Computed values

When the BaCu2P2(100) surface (I4/mmm) (7.9 Å film) is calculated with MACE-MPA-0 (machine-learned potential), the γ_surf is 0.46 J/m2.
We ran r²SCAN on a neutral lead vacancy (V_Pb) in PbSe4Sn3 (Cmmm) (32-atom cell) and found that its average displacement of first-nearest-neighbor atoms away from the defect site is 0.022 angstrom and its largest displacement magnitude among host-lattice atoms is 0.141 angstrom.
We ran r2SCAN+D3(BJ) on an oxygen-for-sulfur substitution (O_S) (next to 1 Cd and 3 Mo) in Chevrel-type CdMo6S8 (1 in 16) and found that its substitutional energy is -0.77 eV.
We ran HSE06 on the (001) surface of CuWO4 (P21/c) (7.9 Å film) (remark: not the ground state) and found that its ionization potential (IP) is 8.06 eV.
We ran PBEsol on NbSe8TaTi2 (Cm) and found that its formation energy per atom is -0.76 eV per atom.
We ran r²SCAN on the AsBiK6(11-20) surface (P-6m2) (11.9 Å film) and found that its average nearest-neighbor distance ⟨d_NN⟩ is 3.390 angstrom, its separation of the film's two opposite outermost atomic planes is 10.22 angstrom and its closest atom–atom distance is 3.230 angstrom.
When Lu2MnSe4 (I4_1/amd) is calculated with r²SCAN, the largest atomic spin magnetic moment is 4.381 μ_B.
When AsIn3P2 (Pmm2) is calculated with r2SCAN+D4 (remark: doubtful: it includes the strain energy of another functional's geometry), the formation energy per atom is -0.36 eV per atom.
When a tin-for-lithium substitution (Sn_Li) in ilmenite-type lithium niobate (R-3) (1 in 8) is calculated with r2SCAN+D3(BJ)-ATM, the substitutional energy is 4.64 eV.
We ran HSE06 on Sc substituting for Pt (site 2 of 2) in D022 VPt3 (I4/mmm) (1 in 27) (remark: doubtful: it includes the strain energy of another functional's geometry) and found that its substitutional energy is -2.07 eV.
We ran PBEsol on the Cu2Zn3(100) surface (Fdd2) (6.5 Å film) (remark: doubtful: the cells may differ in a second way, such as a distortion that only some of them made, so their differences needn't come from the stated change) and found that its N(E) within ~0.2 eV of E_F is 0.334 states/eV per atom.
When neutral antisite tantalum on the zinc sublattice (Ta_Zn) (next to 6 Zn and 8 Zr) in TaZn4Zr5 (P4/mmm) (40-atom cell) is calculated with r²SCAN, the average displacement of first-nearest-neighbor atoms away from the defect site is 0.001 angstrom and the largest displacement magnitude among host-lattice atoms is 0.045 angstrom.
We ran HSE06 on MgAuInTe3 (P1) and found that its computed band gap is 0.69 eV.
We ran PBEsol on the Ag8Au(100) surface (I4/mmm) (4.3 Å film) and found that its γ_surf is 1.18 J/m2.
When CaF6Mn (Fm-3m) is calculated with SCAN, the largest atomic spin magnetic moment is 2.683 μ_B.
When the Pt3Ti2Zn2(10-11) surface (R-3m) (11.2 Å film) is calculated with HSE06 (remark: doubtful: it includes the strain energy of another functional's geometry), the γ_surf is 1.93 J/m2.
We ran MVS on the (110) surface of Ti3Ge (Cmcm) (10.0 Å film) and found that its N(E) within ~0.2 eV of E_F is 0.961 states/eV per atom.
We ran r²SCAN on Hf3GaO (Cmcm) (remark: doubtful) and found that its b-axis lattice constant is 11.16 angstrom.
We ran r²SCAN on the BaCa4Te5(100) surface (C2/m) (13.1 Å film) and found that its ionization potential (IP) is 5.11 eV.
When the GeSi5VW2(100) surface (Fmm2) (6.8 Å film) is calculated with PBEsol, the γ_surf is 2.38 J/m2.
We ran TM on the CuMg5(10-10) surface (P-62m) (4.6 Å film) and found that its vacuum work function is 3.52 eV.
When the N7Sc5Y2(100) surface (C2/m) (10.2 Å film) is calculated with r²SCAN, the ionization potential (IP) is 2.97 eV.
When the GeSn(0001) surface (P6_3/mmc) (21.2 Å film, hydrogen-capped) is calculated with HSE06, the computed band gap is 0.32 eV.
When the BaPtSi3(100) surface (I4mm) (11.0 Å film) is calculated with r2SCAN+SOC (remark: doubtful: it includes the strain energy of another functional's geometry), the γ_surf is 0.87 J/m2.